Simulation summary

compound	case	functional	remark	result
Si–O bond cleavage in Si(OH)₂F-OSiH₃ (a cluster model of SiO₂) by aqueous NH₂OH attacking through its O atom	3 additional explicit H₂O, etchant at 1 mol L⁻¹, associative reaction path	LC-ωPBE-D3(BJ)/SMD//B3LYP-D4	this method missed its lab check	relative Gibbs energy of the pre-reactive complex (25 °C, separated reactants as zero) 13.1 kJ/mol; G_rel of the 1st TS (forming Si–O bond, 25 °C, zero at separated reactants) 39.5 kJ/mol; Gibbs free energy at 25 °C of adduct intermediate Int1 referenced to the infinitely separated reactants 14.0 kJ/mol; Gibbs free energy of the second transition state (H transfer) relative to the separated reactants at 25 °C 67.7 kJ/mol; ΔG of the second intermediate vs. separated reactants (adduct, 25 °C) 67.9 kJ/mol; Gibbs free energy change from the isolated reactants to transition state 3 (silicon–oxygen bond scission) at 25 °C 80.6 kJ/mol
the aqueous cleavage of the Si-N bond of SiF2-NH in the ring SiF2NH(SiH2NH)2 (a cluster model of silicon nitride) by OH⁻	3 further explicit waters, etchant at 1 mol/L, associative path	PBE0-D3(BJ)/SMD//B3LYP-D4	this method missed its lab check	relative Gibbs energy of the pre-reactive complex (25 °C, separated reactants as zero) 25.4 kJ/mol; G_rel of the 1st TS (forming Si–O bond, 25 °C, zero at separated reactants) 59.0 kJ/mol; Gibbs free energy at 25 °C of adduct intermediate Int1 referenced to the infinitely separated reactants -18.7 kJ/mol; Gibbs free energy of the second transition state (H transfer) relative to the separated reactants at 25 °C 10.6 kJ/mol; ΔG of the second intermediate vs. separated reactants (adduct, 25 °C) 8.7 kJ/mol; ΔG of the product complex vs. separated reactants (25 °C) -67.4 kJ/mol